First-principles data

Task: estimate the PET-OMAD-S (machine-learned potential) result for a two-dimensional crystal of WTe₂ (+1% biaxial strain in its plane) (remark: without LO-TO splitting).
Answer: maximum zone-center phonon frequency (no LO-TO splitting) 241 cm^-1